Simulation summary

Ta₃TiV₂C₆ in P3m1, germanium substituting for carbon (site 2 of 6), sublattice concentration 1/24 by HSE (remark: doubtful: the cells may differ in a second way, such as a distortion that only some of them made, so their differences needn't come from the stated change) => substitution energy E_sub 4.25 eV
SrLa₅In₄ in P4/mmm, gallium substituting for indium (site 2 of 2), sublattice concentration 1/16 by GGA-PBEsol => substitution energy E_sub 0.01 eV
zinc tantalate in P4₂/mnm, iridium substituting for zinc, sublattice concentration 1/4 by r²SCAN (remark: doubtful) => substitution energy E_sub 4.12 eV
W₂Mo₇Pt₃ in Pm, hafnium substituting for tungsten (site 2 of 2), sublattice concentration 1/4 by GGA-PBEsol => substitution energy E_sub -0.57 eV
U3As4 in I-43d, Pb substituting for As, 1 in 16 by rVV10 (remark: doubtful: it includes the strain energy of another functional's geometry) => substitution energy E_sub 2.45 eV
HfZr₂NbN₄ in P2/m, oxygen substituting for nitrogen (next to 2 Hf, 1 Nb and 3 Zr), sublattice concentration 1/16 by r²SCAN => substitution energy E_sub -1.35 eV
Mg₅GaSn in P4/mmm, indium substituting for gallium, sublattice concentration 1/8 by AM05 (remark: doubtful: it includes the strain energy of another functional's geometry) => substitution energy E_sub 0.36 eV
MnCoO₄ in Imma, iron substituting for manganese, sublattice concentration 1/4 by r²SCAN (remark: doubtful) => substitution energy E_sub 1.69 eV
Ca₆SnO₈ in Fm3̄m, iron substituting for tin, sublattice concentration 1/4 by SCAN+rVV10 (remark: doubtful: it includes the strain energy of another functional's geometry) => substitution energy E_sub 1.93 eV
Sr₃HfV₂O₉ in P3̄m1, iron substituting for vanadium, sublattice concentration 1/4 by BEEF-vdW (remark: doubtful: it includes the strain energy of another functional's geometry) => substitution energy E_sub 3.86 eV
Chevrel phase Mo₆CdS₈, selenium substituting for sulfur (next to 1 Cd and 3 Mo), sublattice concentration 1/16 by HSE => substitution energy E_sub 0.50 eV
ZrZn in Pm-3m, Ga substituting for Zn, 1 in 16 by GGA-PBEsol => substitution energy E_sub -0.52 eV
AlB₃P₄ in R3m, sulfur substituting for phosphorus (site 3 of 4), sublattice concentration 1/16 by r²SCAN => substitution energy E_sub -0.43 eV
RuWO5 in Pmma, P substituting for O (next to 2 Ru), 1 in 20 by r²SCAN => substitution energy E_sub 4.28 eV
LaYAgZn in F-43m, Au substituting for Ag, 1 in 8 by HSE => substitution energy E_sub -1.07 eV
Cu3VSe2Te2 in Cmm2, P substituting for Te, 1 in 8 by PET-OMat-S (machine-learned potential) => substitution energy E_sub 0.50 eV
CaCu₂Si in P6₃/mmc, silver substituting for copper, sublattice concentration 1/16 by GGA-PBEsol => substitution energy E_sub 0.43 eV
L12 PtCu₃, beryllium substituting for copper, sublattice concentration 1/24 by HSE => substitution energy E_sub -0.75 eV
Y₆Pt₁₃Ga₄ in Im3̄m, gold substituting for platinum (next to 6 Y), sublattice concentration 1/26 by SevenNet-0 (machine-learned potential) => substitution energy E_sub 0.34 eV
Ta₂WSe₄Te₂ in P3m1, arsenic substituting for selenium (site 2 of 4), sublattice concentration 1/16 by rVV10 => substitution energy E_sub 1.54 eV
B2 IrAl in Pm3̄m, lead substituting for iridium, sublattice concentration 1/16 by PET-OMAD-S (machine-learned potential) => substitution energy E_sub 5.10 eV
FeRh4Si2 in R-3m, Cr substituting for Fe, 1 in 4 by r²SCAN => substitution energy E_sub 0.38 eV
ThIrAl in P31m, ruthenium substituting for iridium (next to 3 Al and 6 Th), sublattice concentration 1/9 by r²SCAN => substitution energy E_sub 1.02 eV
Ti8C5 in R-3m, Mn substituting for Ti (3-fold site), 1 in 16 by HSE (remark: doubtful: it includes the strain energy of another functional's geometry) => substitution energy E_sub 1.66 eV